At the r2SCAN with HSE06 band edges level, O vacancy in Bi3InMo2O12 (C2/c) (site 8f at 0.1 0.04 0.72) (remark: further charges may be stable) shows a transition level above valence band (+2/0) of 3.23 eV and a transition level below conduction band (+2/0) of 0.73 eV. At the r2SCAN with HSE06 band edges level, C on Sb's site in RhSb2 (P21/c) (site 4e at 0.16 0.14 0.83) shows a transition level above valence band (+1/0) of 0.11 eV and a transition level below conduction band (+1/0) of 0.01 eV. At the DFT-HSE06 level, C at the P position in CuAu-ordered GaAs0.5P0.5 shows a transition level above valence band (0/-1) of 0.03 eV and a transition level below conduction band (0/-1) of 1.86 eV. According to r2SCAN with HSE06 band edges, an As monovacancy in cubic RuTaAs (#216) has a transition level above valence band (-2/-3) of 1.16 eV and a transition level below conduction band (-2/-3) of 0.17 eV. At the r2SCAN with HSE06 band edges level, Mg at the Sc position in monoclinic ScVO8Se2 (#14) (remark: further charges may be stable) shows a transition level above valence band (0/-1) of 1.04 eV and a transition level below conduction band (0/-1) of 2.92 eV. At the DFT-HSE06 level, interstitial O in tetragonal SrZrO3 (I4/mcm) (remark: further charges may be stable; The perfect crystal gains by a distortion that a defect or a carrier set off in another calculation, so it is probably unstable at 0 K, and these numbers are for the undistorted form) shows a transition level above valence band (+2/0) of 0.55 eV, a transition level below conduction band (+2/0) of 4.67 eV, a transition level above valence band (0/-2) of 2.50 eV and a transition level below conduction band (0/-2) of 2.72 eV. According to r2SCAN with HSE06 band edges, a S antisite on the Cd site in orthorhombic Cd2MgS3 (#44) has a transition level above valence band (+2/+1) of 0.26 eV, a transition level below conduction band (+2/+1) of 2.52 eV, a transition level above valence band (+1/0) of 0.80 eV, a transition level below conduction band (+1/0) of 1.98 eV, a transition level above valence band (0/-1) of 1.93 eV and a transition level below conduction band (0/-1) of 0.85 eV. According to PBE0, Lu on Hf's site next to Zr on Hf's site in monoclinic HfO2 (P21/c) has a transition level above valence band (+1/0) of 0.62 eV and a transition level above valence band (0/-1) of 0.85 eV. According to r2SCAN+rVV10 with HSE06 band edges, interstitial Sb in zinc-blende InSb (F-43m) has a transition level above valence band (+1/0) of 0.19 eV and a transition level below conduction band (+1/0) of 0.18 eV. At the DFT-HSE06 level, a Ge monovacancy in triclinic Lu2Ge2O7 (lutetium digermanate) (#2) (site 2i at 0.3 0.33 0.73) (remark: further charges may be stable) shows a transition level above valence band (-2/-4) of 2.98 eV and a transition level below conduction band (-2/-4) of 2.32 eV. According to DD-RSH-CAM, an O monovacancy in calcite-type zinc(II) carbonate has a transition level above valence band (+2/+1) of 3.80 eV, a transition level below conduction band (+2/+1) of 4.40 eV, a transition level above valence band (+1/0) of 4.11 eV, a transition level below conduction band (+1/0) of 4.09 eV, a transition level above valence band (0/-1) of 6.73 eV and a transition level below conduction band (0/-1) of 1.47 eV. According to r2SCAN with HSE06 band edges, a Sc antisite on the Ta site in cubic double perovskite TaScBa2O6 (remark: further charges may be stable) has a transition level above valence band (-1/-2) of 0.90 eV and a transition level below conduction band (-1/-2) of 3.76 eV. According to DFT-HSE06, Ni on Ta's site in Ag2Ta4O11 (R-3c) (site 6b at 0 0 0) has a transition level above valence band (0/-1) of 0.57 eV, a transition level below conduction band (0/-1) of 3.56 eV, a transition level above valence band (-1/-2) of 0.80 eV, a transition level below conduction band (-1/-2) of 3.33 eV, a transition level above valence band (-2/-3) of 1.00 eV and a transition level below conduction band (-2/-3) of 3.13 eV. According to DFT-HSE06, a vacancy–As defect pair (V_Te–As_Te) in CdTe (cadmium(II) telluride) (remark: the host may rearrange around As_Te–v_Te(-1)) has a transition level above valence band (+1/-1) of 1.35 eV and a transition level below conduction band (+1/-1) of 0.16 eV. At the PBE0 level, a Ga–C defect pair (Ga_Al–C_Al) in alpha-aluminum(III) oxide (#167) (remark: C_Al–Ga_Al(-1) has rearranged away from the named sites; C_Al–Ga_Al(-4) has rearranged away from the named sites; the host may rearrange around C_Al–Ga_Al(-4); C_Al–Ga_Al(-4) may not be converged) shows a transition level above valence band (-1/-4) of 6.41 eV. At the DFT-HSE06 level, a Te antisite on the Al site in orthorhombic AlAuTe2 (#72) shows a transition level above valence band (+1/0) of 0.46 eV, a transition level below conduction band (+1/0) of 0.94 eV, a transition level above valence band (0/-1) of 0.82 eV and a transition level below conduction band (0/-1) of 0.58 eV. At the r2SCAN with HSE06 band edges level, a native N interstitial in triclinic Ga27As26N (#1) shows a transition level above valence band (0/-1) of 0.77 eV and a transition level below conduction band (0/-1) of 0.30 eV. According to DFT-HSE06, Nd at the Ca position in antiperovskite BiCa3N (#221) (remark: 4f levels left out) has a transition level above valence band (+1/0) of 1.05 eV and a transition level below conduction band (+1/0) of 0.00 eV. At the r2SCAN+rVV10 with HSE06 band edges level, P at the N position in monoclinic Zn(N3)2 (zinc diazide) (#14) (site 4e at 0.41 0.57 0.82) shows a transition level above valence band (+1/0) of 1.35 eV, a transition level below conduction band (+1/0) of 3.56 eV, a transition level above valence band (0/-1) of 2.67 eV, a transition level below conduction band (0/-1) of 2.23 eV, a transition level above valence band (-1/-2) of 3.66 eV and a transition level below conduction band (-1/-2) of 1.25 eV. According to r2SCAN with HSE06 band edges, Nd vacancy in LiTlNd2Mo4O16 (C2/c) (remark: further charges may be stable; 4f levels left out) has a transition level above valence band (-2/-3) of 1.66 eV and a transition level below conduction band (-2/-3) of 2.15 eV. According to DD-RSH-CAM, Li at the Sr position in triclinic Sr2B5O9(OH)·H2O (#1) (site 1a at 0.0 0.81 0.48) (remark: further charges may be stable) has a transition level above valence band (0/-1) of 3.28 eV and a transition level below conduction band (0/-1) of 6.25 eV. At the DFT-HSE06 level, N at the O position in chekhovichite (Bi2Te4O11) (site 4e at 0.37 0.52 0.04) shows a transition level above valence band (+3/+2) of 0.81 eV and a transition level below conduction band (+3/+2) of 3.26 eV. At the PBE0 level, an Y–Y defect pair (Y_Ca–Y_Ca) in alpha-calcium difluoride (remark: the host may rearrange around Y_Ca–Y_Ca(0)) shows a transition level above valence band (+2/0) of 8.47 eV. At the DFT-HSE06 level, a Ca monovacancy in monoclinic CaS3O10 (#14) shows a transition level above valence band (0/-1) of 1.21 eV, a transition level below conduction band (0/-1) of 6.07 eV, a transition level above valence band (-1/-2) of 1.60 eV and a transition level below conduction band (-1/-2) of 5.68 eV.